First-principles data

At the rSCAN level, Ni₅CuBi₂ intermetallic (Amm2) shows a DOS near E_F (about ±0.2 eV) of 0.958 states/eV per atom.

According to PBE+U, the lithium manganese indium oxide Li₄Mn₃In₃O₁₂ (F222) has a maximum site-projected spin moment of 3.720 Bohr magnetons.

At the PBEsol level, ordered Mg₀.₅Zn₀.₅S₀.₇₅Se₀.₂₅ (P3m1) ((0001) in-plane biaxial strain of -1.6%) shows a lowest q = 0 optical phonon frequency ν_opt (minus sign if imaginary) of 44.82 1/cm, a one-third of the trace of the high-frequency dielectric tensor of 5.279 and a static refractive index n(0) averaged over directions of 2.298.

According to mBJ, Sb2S3 (R-3m) has a calculated electronic band gap of 0.66 eV. When Sb2S3 (orthorhombic, Pnma) is measured, the band gap is 1.7 eV (300 K).

At the PBEsol level, WTeCrMoSe₁₂ (P4) shows a cell volume per atom of 29.6 Å^3/atom.

At the HSE06 level, SrPbAsI (Pmm2) (under 1 GPa pressure) shows a calculated minimum direct band gap of 1.631 eV.

According to r2SCAN, Al2PSb (P3m1) (-1.5% uniaxial strain along [11-20]) has a harmonic mean of the directional hole effective masses of 0.282 m_e, a strain energy per atom of 1.888 meV/atom and a stress along the uniaxial loading direction (positive for tension) of -1.646 GPa.

At the LDA level, the barium iron tantalum oxide Ba₂FeTaO₆ (P4/mmm) shows a cell volume per atom of 12.7 Å^3/atom.

At the PBE+D3 level, SnSiO4 (Cmmm) (+1.6% uniaxial strain along [100], other dimensions held) shows a strain energy per atom of 3.992 meV/atom and a stress along the uniaxial loading direction (positive for tension) of 7.473 GPa.

At the PBE+U level, Li6V2CrF18 (C2/m) shows a maximum site-projected spin moment of 2.000 Bohr magnetons.

At the PBE level, the cesium zinc chloride Cs₄ZnCl₆ (Im3̄m) shows a bulk modulus K of 10 GPa.

According to PBE0@PBE, ordered Ge₁.₅Si₁.₅N₄ (R3) (uniaxial strain ∥ [0001]: +0.75%) has a calculated electronic band gap of 4.97 eV.